Calculated properties

- La4HfTi2O12 in R-3: PBEsol+U (remark: doubtful: it includes the strain energy of another functional's geometry) ΔE_mix vs. R-3 La4Ti3O12 and R-3 La4Hf3O12 9.197 meV atom⁻¹